With r2SCAN+rVV10, we obtain for the etch step (*O)2SiF2 + HBr(g) → (*O)SiBrF2 + *OH (HBr breaking the Si-O back bond; once the site has reacted with 1 HF) on amorphous SiO2 with a surface OH concentration of 4.1 × 10¹⁴ cm⁻² (fourfold-coordinated Si, initially 1.57/1.58 Å from its F neighbors and 1.60/1.61 Å from its O neighbors, 1.61 Å bond dissociates, 1.45 nm² simulation cell) (remark: one patch of a glass that a learned potential made; one site of one small amorphous model; the surface is metastable, as it has a lower form; so low a frequency is only rough) a transition-state imaginary frequency ν‡ (lower limit) of 140 cm⁻¹.